AlAgSeS in P3m1, no. 156 was studied in r²SCAN, where its ΔEf equals -0.73 eV atom⁻¹.
Within r²SCAN, Sr4PtPd intermetallic in C2/m, no. 12 is found to have a lowest zone-center optical phonon frequency (negative if imaginary) of 37.72 1/cm.
ordered In0.2Al0.8P0.8Sb0.2 in R3m, no. 160 was studied in PBEsol, where its ΔEf equals -0.37 eV atom⁻¹.
Zr2InN in P63/mmc was studied in r2SCAN+SOC, where its near-Fermi-level density of states (DOS, window half-width ≈ 0.2 eV) equals 0.402 states/eV per atom.